First-principles data

Cl$_6$Cs$_2$MnV (space group Fm$\bar{3}$m) / DFT (PBE) / maximum local magnetic moment: 4.34 Bohr magnetons / net magnetization: 0.00 T / FM stabilisation energy against the most favourable competing order: -12 meV per magnetic atom
Li3Cr5Te8 (space group P-3m1) / DFT (PBE) / maximum local magnetic moment: 3.62 Bohr magnetons / net magnetization: 0.53 T / absolute spin polarisation at the Fermi level: 99 % / FM stabilisation energy against the most favourable competing order: 24.1 meV per magnetic atom
ZnNi2O4 (space group Fd-3m) / r2SCAN meta-GGA / maximum local magnetic moment: 0.96 Bohr magnetons / net magnetization: 0.34 T / absolute spin polarisation at the Fermi level: 100 % / FM stabilisation energy against the most favourable competing order: 6 meV per magnetic atom
AlLiO$_3$V (space group C2/m) / r2SCAN meta-GGA / maximum local magnetic moment: 2.06 Bohr magnetons / net magnetization: 0.00 T / FM stabilisation energy against the most favourable competing order: -326 meV per magnetic atom
Cr$_2$ORbSe$_2$ (space group P4/mmm) / r2SCAN meta-GGA / maximum local magnetic moment: 2.66 Bohr magnetons / net magnetization: 0.00 T / absolute spin polarisation at the Fermi level: 0.0 % / FM stabilisation energy against the most favourable competing order: -91 meV per magnetic atom
Ca$_3$O$_6$Rh (space group P2$_1$/c) / r2SCAN meta-GGA / maximum local magnetic moment: 1.27 Bohr magnetons / net magnetization: 0.00 T / FM stabilisation energy against the most favourable competing order: -20 meV per magnetic atom
Co$_2$O$_5$P (space group I4$_1$/amd) / r²SCAN+U / maximum local magnetic moment: 2.60 Bohr magnetons / net magnetization: 0.00 T / absolute spin polarisation at the Fermi level: 0.0 % / FM stabilisation energy against the most favourable competing order: -25 meV per magnetic atom
BaMn$_2$S$_3$ (space group Cmcm) / r2SCAN meta-GGA / maximum local magnetic moment: 3.77 Bohr magnetons / net magnetization: 0.00 T / FM stabilisation energy against the most favourable competing order: -450 meV per magnetic atom
Sc2Mn3Co (space group C2/m) / r2SCAN meta-GGA / maximum local magnetic moment: 3.31 Bohr magnetons / net magnetization: 0.30 T / absolute spin polarisation at the Fermi level: 4 % / FM stabilisation energy against the most favourable competing order: -106.1 meV per magnetic atom
IRuTh (space group P$\bar{3}$m1) / r2SCAN meta-GGA (remark: the magnetic order is undecided) / maximum local magnetic moment: 0.16 Bohr magnetons / net magnetization: 0.02 T / absolute spin polarisation at the Fermi level: 71 % / FM stabilisation energy against the most favourable competing order: 3 meV per magnetic atom
I$_3$NeW (space group P$\bar{6}$) / r²SCAN+rVV10 / maximum local magnetic moment: 1.48 Bohr magnetons / net magnetization: 0.00 T / FM stabilisation energy against the most favourable competing order: -83 meV per magnetic atom
CoS$_4$Ti$_2$ (space group Fd$\bar{3}$m) / DFT (PBEsol) (remark: the magnetic order is undecided) / maximum local magnetic moment: 1.11 Bohr magnetons / net magnetization: 0.11 T / absolute spin polarisation at the Fermi level: 73 % / FM stabilisation energy against the most favourable competing order: 4 meV per magnetic atom
GdPt2Pb (space group P63/mmc) / r2SCAN meta-GGA (remark: the magnetic order is undecided) / maximum local magnetic moment: 7.07 Bohr magnetons / net magnetization: 0.98 T / absolute spin polarisation at the Fermi level: 5 % / FM stabilisation energy against the most favourable competing order: 1 meV per magnetic atom
CuGe$_2$LaMn (space group P4/nmm) / r2SCAN meta-GGA / maximum local magnetic moment: 3.75 Bohr magnetons / net magnetization: 0.00 T / absolute spin polarisation at the Fermi level: 0.0 % / FM stabilisation energy against the most favourable competing order: -82 meV per magnetic atom
AsClEu (space group Pnma) / DFT (PBE) / maximum local magnetic moment: 6.78 Bohr magnetons / net magnetization: 0.00 T / FM stabilisation energy against the most favourable competing order: -7 meV per magnetic atom
Cs$_2$Cu$_3$F$_{12}$Na (space group C2) / r2SCAN meta-GGA / maximum local magnetic moment: 1.17 Bohr magnetons / net magnetization: 0.00 T
Bi$_2$Fe$_2$O$_9$Sr$_3$ (space group Imm2) / r²SCAN+U / maximum local magnetic moment: 3.74 Bohr magnetons / net magnetization: 0.00 T / absolute spin polarisation at the Fermi level: 0.0 % / FM stabilisation energy against the most favourable competing order: -199 meV per magnetic atom
B$_4$EuMo$_2$Si$_2$ (space group Immm) / DFT (PBE) / maximum local magnetic moment: 6.59 Bohr magnetons / net magnetization: 0.66 T / absolute spin polarisation at the Fermi level: 11 % / FM stabilisation energy against the most favourable competing order: 3 meV per magnetic atom
TlMnRhSe3 (space group P63mc) / r2SCAN meta-GGA / maximum local magnetic moment: 4.13 Bohr magnetons / net magnetization: 0.00 T / FM stabilisation energy against the most favourable competing order: -132 meV per magnetic atom
CrH$_4$Rb (space group C2/m) / r²SCAN+rVV10 / maximum local magnetic moment: 2.06 Bohr magnetons / net magnetization: 0.00 T / FM stabilisation energy against the most favourable competing order: -227.5 meV per magnetic atom
MnVO3 (space group P1) / r2SCAN meta-GGA / maximum local magnetic moment: 3.75 Bohr magnetons / net magnetization: 0.00 T / FM stabilisation energy against the most favourable competing order: -14.1 meV per magnetic atom
Ca$_3$MnO$_5$Sr (space group Cm) / r²SCAN+U (remark: the magnetic order is undecided) / maximum local magnetic moment: 4.30 Bohr magnetons / net magnetization: 0.42 T / FM stabilisation energy against the most favourable competing order: 0.0 meV per magnetic atom
Cu$_2$IrK$_2$O$_6$ (space group C2/m) / r2SCAN meta-GGA / maximum local magnetic moment: 0.97 Bohr magnetons / net magnetization: 0.00 T / FM stabilisation energy against the most favourable competing order: -45 meV per magnetic atom
As$_2$CaLa$_4$Te (space group I4/mcm) / DFT (PBE) / maximum local magnetic moment: 0.04 Bohr magnetons / net magnetization: 0.02 T / absolute spin polarisation at the Fermi level: 20 %
Fe$_2$KS$_3$ (space group Cmcm) / r²SCAN+rVV10 / maximum local magnetic moment: 3.04 Bohr magnetons / net magnetization: 0.00 T / FM stabilisation energy against the most favourable competing order: -540 meV per magnetic atom
KNaNi2F6 (space group Cmcm) / r2SCAN meta-GGA / maximum local magnetic moment: 1.68 Bohr magnetons / net magnetization: 0.00 T / FM stabilisation energy against the most favourable competing order: -90 meV per magnetic atom
CoFePt$_2$ (space group R$\bar{3}$m) / r²SCAN+rVV10 / maximum local magnetic moment: 3.16 Bohr magnetons / net magnetization: 1.20 T / absolute spin polarisation at the Fermi level: 62 % / FM stabilisation energy against the most favourable competing order: 42 meV per magnetic atom
Co$_3$CrLi$_4$O$_8$ (space group R$\bar{3}$m) / r²SCAN+U / maximum local magnetic moment: 2.38 Bohr magnetons / net magnetization: 0.00 T
GaTiZr (space group I4/mmm) / r2SCAN meta-GGA / maximum local magnetic moment: 0.78 Bohr magnetons / net magnetization: 0.23 T / absolute spin polarisation at the Fermi level: 6 % / FM stabilisation energy against the most favourable competing order: 21 meV per magnetic atom
ErFeO3 (space group Pnma) / r²SCAN+U (remark: 4f moments left out) / maximum local magnetic moment: 3.93 Bohr magnetons / net magnetization: 0.00 T / FM stabilisation energy against the most favourable competing order: -203 meV per magnetic atom [lab value: ordered moment 5.8 μB (for Er, 1.25 K), saturation magnetisation 0.00817 T (orthoferrite, weak net moment of canted antiferromagnet)]
MnNi$_2$Zn$_2$ (space group R$\bar{3}$m) / r2SCAN meta-GGA / maximum local magnetic moment: 3.69 Bohr magnetons / net magnetization: 0.87 T / absolute spin polarisation at the Fermi level: 27 % / FM stabilisation energy against the most favourable competing order: 67 meV per magnetic atom
BrCrO$_3$Sr$_2$ (space group P4/nmm) / r²SCAN+U+rVV10 / maximum local magnetic moment: 2.27 Bohr magnetons / net magnetization: 0.00 T / FM stabilisation energy against the most favourable competing order: -10 meV per magnetic atom